PbAgICl₂ [P2₁/m]; r2SCAN+rVV10; minimum Ag–Cl interatomic distance 2.58 Å; minimum Pb–Cl interatomic distance 2.74 Å; minimum Ag–I interatomic distance 2.83 Å
Nb5W4Rh [P4/mmm]; r²SCAN; minimum Nb–W interatomic distance 2.76 Å; minimum Nb–Rh interatomic distance 2.79 Å
CrP₄O₁₂ [C2/c]; r2SCAN+U; minimum P–O interatomic distance 1.46 Å; minimum Cr–O interatomic distance 1.89 Å
Mg3Ni20B6 [Fm-3m]; r²SCAN; minimum Ni–B interatomic distance 2.07 Å; minimum Mg–Ni interatomic distance 2.45 Å
NbY₃N₄ [Cmmm]; r²SCAN; minimum Nb–N interatomic distance 2.24 Å; minimum Y–N interatomic distance 2.37 Å
C₆H₁₈CaN₂O₇ [C2/c]; r2SCAN+rVV10; minimum O–H interatomic distance 0.98 Å; minimum N–H interatomic distance 1.02 Å; minimum C–H interatomic distance 1.09 Å; minimum C–O interatomic distance 1.25 Å; minimum Ca–O interatomic distance 2.33 Å
lithium thioantimonate(III) [Pna2₁]; r²SCAN; minimum Li–S interatomic distance 2.43 Å; minimum Sb–S interatomic distance 2.44 Å
In₂Pd₃Sb₂ [P2₁/c]; r²SCAN; minimum Pd–Sb interatomic distance 2.61 Å; minimum Pd–In interatomic distance 2.70 Å